Computed values

surface reaction cyclo[C(CHCH3)CHCH(O)CHCH](ads) → cyclo[C(CCH3)CHCH(O)CHCH](ads) + H(ads) on Ru(10-11)
functional: r2SCAN+rVV10//rev-vdW-DF2
remark: not checked against measurements
surface reaction energy ΔE, each adsorbate in its own cell: -0.26 eV

Cu (Fm-3m), F-N pair (F on Cu's site and interstitial N), 108-site supercell, 3.46 Å apart, sharing 1 host neighbour, N beside 6 Cu
functional: RPBE on rescaled r2SCAN geometries
remark: not checked against measurements
pair binding energy (positive when binding is favorable): 0.032 eV

gaseous WOF4(OMe2), name: (dimethyl ether)tetrafluorooxotungsten
functional: binary-encounter-Bethe (BEB) theory on Hartree-Fock orbitals with an ωB97M-V threshold
remark: not checked against measurements; Hartree-Fock's electronic state may differ from DFT's
total electron-impact ionization cross section at 12 eV: 0.0335 Å²
total electron-impact ionization cross section at 15 eV: 0.250 Å²
total electron-impact ionization cross section at 20 eV: 1.87 Å²
total electron-impact ionization cross section at 30 eV: 6.53 Å²
total electron-impact ionization cross section at 50 eV: 11.6 Å²
total electron-impact ionization cross section at 70 eV: 13.6 Å²

the reaction N(CH3)2* + N2H4* → HN(CH3)2* + NH2NH* on N/Ti-terminated TiN(100)
functional: harmonic transition-state theory on optB88-vdW//rev-vdW-DF2
remark: the same calculation in rev-vdW-DF2 missed its lab check on barriers; a lower minimum than the products' lies just after the saddle
log10 of the reverse rate coefficient in s⁻¹ per surface site at 300 °C, for unit coverages of the reacting species: 11.0